chalcopyrite CdGeP2 (space group No. 122)
functional: TPSSh
lowest photon energy hν with α ≥ 10 μm⁻¹: 2.430 eV
reflectance at 589 nm: 34.35 %
optical constant n at 589 nm: 3.823
extinction coefficient k at 589 nm: 0.177
optical constant n at 193 nm: 1.823
extinction coefficient k at 193 nm: 2.597
expt.: refractive index = 3.15 (chalcopyrite, at 10600 nm)

B5P2AsSb2 (space group R3m), Bi substituting for Sb (site 2 of 2), 1 in 6
functional: optB88-vdW
remark: doubtful: it includes the strain energy of another functional's geometry
energy of substitution: 1.28 eV

ZrTaNb2 (space group No. 123)
functional: HSE06
bulk modulus: 145 GPa

Al4Ta2C5 (space group No. 12), neutral Al monovacancy (4-fold site), 33-atom host supercell
functional: PBEsol
average DOS within approximately ±0.4 eV of the Fermi level: 0.292 states/eV per atom

HfTaC2 (space group P4/nmm), (100) surface, 4.8 Å film
functional: LDA
vacuum work function: 4.15 eV

MgTi3O6 (space group No. 148)
functional: HSE06
average volume per atom: 10.7 Å^3/atom

CoPtSe4 (space group No. 12), two-dimensional (2D) nanosheet, layer count 2
functional: r²SCAN+rVV10
vacuum work function: 5.72 eV

Rb2CdF2Cl2 (space group I4/mmm), (100) surface, 11.4 Å film
functional: HISS
E_vac − E_VBM: 7.50 eV